Computed values

CaAg10Al2 [Fmmm]
functional: r²SCAN
mass density: 8.15 g cm⁻³
formation energy with respect to competing phases: 20 meV/atom
E_coh: 3.03 eV/atom
density of states at the Fermi level: 0.28 per eV per atom

cadmium orthosilicate [R-3]
functional: r²SCAN
mass density: 5.29 g cm⁻³
formation energy with respect to competing phases: 62 meV/atom
E_coh: 4.61 eV/atom